Simulation summary

Q: What does r2SCAN+rVV10 give for the reaction Si-O + H2O → Si-OH + H-O of one molecule with one Si-O bond in Y2Si2O7 in the amorphous state (at one 1.64 Å bond picked as typical, with the attacked Si bonded to 4 O, and the leaving O to 1 Si and 2 Y at angles of 97° and 124° to the bond, with the molecule beside it, before it reacts) (remark: a learned potential made the glass; other bonds change too)?
A: The distance from the attacked Si to the leaving O is 1.67 Å, the distance from the attacked Si to the molecule's O is 3.30 Å, the distance from the molecule's O to the transferred H is 1.01 Å and the distance from the leaving O to the transferred H is 1.48 Å.

Task: estimate the r2SCAN+SOC result for Li2PtGa in F-43m, cubic (remark: not checked against measurements).
Answer: Fermi surface area summed over both spins 34.1 Å⁻², mean Fermi velocity 9.76 ×10⁵ m/s and density of states at the Fermi level 0.323 states/(eV atom)